Calculated properties

orthorhombic ScMoB2 in Amm2, orthorhombic, neutral Sc-on-Mo antisite defect, relative to the pure elements, supercell of 28 atoms
functional: MACE-MPA-0 (machine-learned potential)
defect formation energy: 0.4 eV

tetragonal HfAgGe2 in P4/nmm, tetragonal, substitutional Al impurity at the Ge site (next to 4 Ge and 4 Hf), 1 out of 16
functional: r2SCAN+SOC
remark: doubtful: it includes the strain energy of another functional's geometry
substitution energy: 0.0 eV

orthorhombic SrAgIn2 in Cmcm, orthorhombic, neutral In-on-Ag antisite defect, 32-site supercell
functional: DFT-r2SCAN
density of states within about 0.4 eV of the Fermi level: 0.344 states/eV per atom

tetragonal AgCd2AlSe4 in I-42m, tetragonal
functional: DFT (LDA)
mean electron mass: 0.07 electron masses

BaSrZn2SiSn in P3m1, (11-20) surface, 8.9 Å film
functional: r2SCAN+SOC
ionization potential: 3.4 eV

tetragonal VSiTe in P4/nmm, tetragonal, 2D form, layer count 1
functional: r2SCAN+D3(BJ)
cleavage energy: 0.6 J/m²

L21 TiFe2Ga (110), 4.1-Å-thick slab
functional: DFT-PBEsol
remark: doubtful
density of states within about 0.2 eV of the Fermi level: 1.050 states/eV per atom
spin polarisation near the Fermi level: -62.58 %
largest spin moment on one atom: 1.609 μB

tetragonal InAl4N5 (100) in I-4, tetragonal, 10.6-Å-thick slab
functional: HISS
remark: doubtful: it includes the strain energy of another functional's geometry
surface energy: 3.8 J/m²

hexagonal TiPo (10-10) in P63/mmc, hexagonal, 12.9-Å-thick slab
functional: MS1
calculated band gap: 0.0 eV

hexagonal Zr4ZnGaC2 in P-6m2, hexagonal, substitutional Nb impurity at the Zr site (site 1 of 2), 1 out of 16
functional: DFT-r2SCAN
lattice constant a: 3.314 Å
lattice constant c: 14.18 Å
mean distance from the doped site to its 3 nearest neighbours: 2.184 Å
change in volume per atom: -1.093 %

tetragonal BaSrW2O8 in I-4, tetragonal
functional: DFT-HSE06
remark: doubtful: it includes the strain energy of another functional's geometry
energy of mixing from BaWO4 and SrWO4 in the I41/a structure: 9.338 meV/atom

Ga2AlBAs4 in R3m, (11-20) surface, 3.9 Å film
functional: DFT-r2SCAN
ionization potential: 5.7 eV

PtTa2S2Se4, substitutional P impurity at the Se site (3-fold site) in a sheet, 8.33% P substitution
functional: SOGGA
remark: doubtful
work function: 5.2 eV

tetragonal PbClI (100) in P4/nmm, tetragonal, 11.8-Å-thick slab
functional: mBEEF
remark: doubtful: it includes the strain energy of another functional's geometry
surface energy: 0.0 J/m²

rhombohedral Mo8Ga40Ge in R-3, rhombohedral, neutral Ga vacancy (site 1 of 8), relative to the pure elements, supercell of 49 atoms
functional: DFT (LDA)
remark: doubtful: it includes the strain energy of another functional's geometry
defect formation energy: 1.0 eV

trigonal Pt2AuSn6 in P-31m, trigonal
functional: DFT-PBEsol
volume: 25 Å³ per atom